Q: What does HSE06+rVV10 on r2SCAN+rVV10 geometries give for Ru single atom on suspended monolayer h-BN containing a four-atom vacancy cluster (B + 3 nearest neighbours) (remark: the same calculation in r2SCAN+rVV10 missed its lab check)?
A: The adsorption energy at the most stable site, relative to the isolated atom (positive = bound) is 4.04 eV and the ΔE_min (ref. adatom on pristine sheet) is -3.24 eV.

Task: estimate the r2SCAN on r2SCAN+rVV10 geometries result for an O atom (in Cl2HHfO; bonded to H and Hf, and to Zr of the surface) of the adsorbed product of the step O-HfCl3* + H2O → O-HfCl2(OH)* + HCl (earlier: HfCl4 binds at O-H and loses Cl as HCl) on hydroxylated monoclinic ZrO₂(-111) surface (4.5 bridging OH/nm²) (at a coverage of 0.75/nm²) (remark: the product may have lower forms).
Answer: atoms-in-molecules (AIM) charge on O in the ground state -1.31 e, final-state partial charge on O from Bader analysis, including the charge of the core hole -0.84 e and Bader electron gain ΔN of the adsorbate in response to core ionization (overestimates the transferred charge) 0.28

Task: estimate the HSE06 result for a vacancy of C in C [Fd-3m] (in its lowest form at each charge) (remark: the spin is unsure).
Answer: algebraically smallest eigenvalue of Pij, the elastic dipole tensor, in the 0 charge state (positive if the crystal expands) -3.6 eV, middle principal value of the elastic dipole tensor Pij at q = 0 (positive = expands the crystal) 5.3 eV and largest principal value of the elastic dipole tensor in charge state 0 (positive for lattice expansion) 5.3 eV

Q: What does HSE06 give for interstitial Ta in 1T-HfS2 [P-3m1] (with the pure elements as reservoirs) (remark: a lower state may be missing; not converged with the cell's size; a hybrid suits this metal reservoir poorly; not checked against measurements)?
A: The formation energy (charge +4, Fermi level at VBM) is -3.95 eV.

Q: What does HSE06-D3(BJ)//r2SCAN+rVV10 give for the reaction O-H* + SiH4 → O-SiH3* + H2 on amorphous SiO2 with 4.1 OH per nm² (1.45 nm² cell) (remark: not checked against measurements; one patch of a glass that a learned potential made; the slab has a lower form)?
A: The final-state energy with products adsorbed, relative to reactants at infinite separation is -0.84 eV, the ΔE_rxn (separated reactants → separated products) is -0.80 eV and the product desorption energy is 0.05 eV.

Q: What does r2SCAN with semicore states give for a Ga atom (bonded to 5 O at 1.87 to 1.99 Å) in a-GaZnO (Ga:Zn = 5:1) (sample 2, generated by quenching, no defect introduced) (remark: such values missed their lab check; a learned potential made the glass)?
A: The NQCC C_Q for Ga-71 is -14.1 MHz.

Q: What does ωB97M-V//ωB97X-D3(BJ) give for gaseous RhCp(NH3) (name: ammine(cyclopentadienyl)rhodium) (remark: the ion is at best metastable)?
A: The proportion of Rh 4d character in the extra electron's orbital at the rearranged anion geometry is 46 %, the proportion of Rh 5s character in the extra electron's orbital at the rearranged anion geometry is 39 %, the proportion of C 2p character in the extra electron's orbital at the rearranged anion geometry is 8 %, the attached-electron orbital fraction outside the space of occupied free-atom shells at the rearranged anion geometry is 4 % and the spatial extent (rms radius) of the excess-electron orbital in the anion at its rearranged geometry is 2.2 Å.

Q: What does transition-state theory with Eckart tunneling on ωB97M-V//ωB97X-D3(BJ) give for the gas-phase reaction Hf(CH3O)(MeCp)2(CH3) + SiH3OH → Hf(OSiH3)(CH3O)(MeCp)2 + CH4 (second reactant: a molecular model of a lone silanol, in its smallest model; surface modeled: silica) (remark: not checked against measurements)?
A: The decadic logarithm of the reaction rate constant in cm³ per molecule per second at 100 °C in the high-pressure limit is -20.5, the decadic logarithm of the reaction rate constant in cm³ per molecule per second at 200 °C in the high-pressure limit is -19.7, the decadic logarithm of the reaction rate constant in cm³ per molecule per second at 300 °C in the high-pressure limit is -19.2 and the decadic logarithm of the reaction rate constant in cm³ per molecule per second at 400 °C in the high-pressure limit is -18.7.

Q: What does r²SCAN give for Cu substituting for Si at the Σ19 (331)[1-10] symmetric tilt grain boundary in diamond-cubic Si (substituting for Si 3.8 Å from the boundary plane, charge 0, one solute atom per 0.97 nm²) (remark: not checked against measurements)?
A: The segregation energy ΔE_seg from a bulk Si substitutional site (negative if bound) is -0.30 eV.

Q: What does LAK on r2SCAN geometries give for a Ga atom (neighbours O at 1.83, 1.88, 1.89 and 1.90 Å; nearest metal Zn at 2.94 Å; 2.71 Å from the defect) at interstitial H (charge 0; as H on metal; nearest metals Zn at 1.7 Å, Ga at 2.1 Å, Ga at 2.6 Å, Ga at 2.7 Å and Ga at 3.1 Å) in amorphous multicomponent oxide with In, Ga and Zn cations in a mole ratio of 1:4:1 (remark: a learned potential made the glass; this form is never the stable one in HSE06)?
A: The integrated s spin density within the atom's PAW sphere is -0.002 electrons, the p-orbital spin population in the atom's PAW sphere is -0.002 electrons and the on-site d spin population (PAW sphere) is 0.000 electrons.

Task: estimate the rev-vdW-DF2//r2SCAN+rVV10 result for the reaction [C2F3O2]* + Ru(tmm)(CO)3 → [C2F3O2]Ru(tmm)(CO)2* + CO (Ru(tmm)(CO)3 = tricarbonyl(trimethylenemethane)ruthenium) at a full inhibitor layer of CF3COOH (bound by CF3COOH → C2O2F3* + ½ H2; 6.1 per nm²) on Cu (111), bare (supercell area of 1.48 nm²) (remark: not checked against measurements; a higher saddle may lie on the way; a spectator ligand has slipped on or left its metal).
Answer: TS energy relative to separated reactants 2.59 eV and activation barrier relative to the adsorbed state 2.85 eV

Task: estimate the HSE06 on r2SCAN geometries result for a Ga atom (bonded to 4 O; 2.91 Å from the defect) at interstitial H (charge +1; as a hydroxyl; nearest metals In at 2.5 Å, In at 2.6 Å, Zn at 2.7 Å, In at 2.8 Å and Zn at 2.8 Å) in amorphous multicomponent oxide with In, Ga and Zn cations in a mole ratio of 1:1:2 (remark: such values missed their lab check; a learned potential made the glass; the sign means little, as η is near 1).
Answer: NQCC C_Q for Ga-71 14.0 MHz